First-principles data

Within r²SCAN, Cu2CdMnS4 (I-42m) is found to have a colour parameter L* of 43, a colour parameter a* of -4, a CIELAB b* of -21 and a chroma in the CIE L*a*b* colour space of 22. tetragonal InNiRhTi (I-4m2, tetragonal) was studied in r²SCAN, where its second-order elastic constant C11 equals 207 GPa, its second-order elastic constant C12 equals 158 GPa, its second-order elastic constant C13 equals 158 GPa, its second-order elastic constant C33 equals 236 GPa, its second-order elastic constant C44 equals 81.7 GPa and its second-order elastic constant C66 equals 112 GPa. Within r2SCAN+rVV10, triclinic C11H14N3O5P (P-1, triclinic) is found to have an electron effective mass m_n* (density of states) of 13 m_e, an effective conduction band density of states (300 K) of 1.2e+21 cm⁻³, a gap to the next-higher conduction band of 0.00 eV, a hole mass of 35 m_e, a DOS effective mass m*_DOS (holes) of 14 m_e and a valence band effective density of states N_v at 300 K of 1.3e+21 cm⁻³. Within r2SCAN+U, monoclinic Cs2F6Li2Ni (C2/m, monoclinic) is found to have a total magnetic moment per atom of 0.18 μ_B/atom. Within r²SCAN, cubic C3CaK4N6 (Im-3m, cubic) is found to have a number of 3p electrons per potassium atom in filled states of 6.0, an occupied K 3p band center relative to the valence band maximum of -12.60 eV, a number of 2p electrons per carbon atom in filled states of 2.0, an occupied C 2p band center relative to the valence band maximum of -4.36 eV, a number of 2p electrons per nitrogen atom in filled states of 4.1 and an occupied N 2p band center relative to the valence band maximum of -2.67 eV. CoPO4 (Pna21) was studied in r2SCAN+U, where its ⟨μ_spin(Co)⟩ including induced moments equals 4 Bohr magnetons. Within r²SCAN, orthorhombic BaGa2GeZn (Imm2, orthorhombic) is found to have an ε″ (interband, 3 eV) of 19 and an ε″ (interband, 5 eV) of 6.3. Within r²SCAN, tetragonal Hf3Rh2Ta (P4/mmm, tetragonal) is found to have an ε″ (interband, 3 eV) of 12 and an ε″ (interband, 5 eV) of 12. SrCaGa2 (Amm2) was studied in r²SCAN, where its bulk modulus B equals 35 GPa. Rh2TiGe (I4/mmm) was studied in r²SCAN, where its number of 4p electrons per germanium atom in filled states equals 3.0 and its occupied Ge 4p band centre relative to E_F equals -4.64 eV. hexagonal BaPd6Si4 (P-6m2, hexagonal) was studied in r²SCAN, where its Bader partial charge averaged over Ba sites equals 1.23 e, its Bader partial charge averaged over Pd sites equals -0.46 e and its Bader partial charge averaged over Si sites equals 0.38 e. Ca4GeN4 (P-1) was studied in r²SCAN, where its closest Ge–N contact distance equals 1.89 Å and its closest Ca–N contact distance equals 2.34 Å.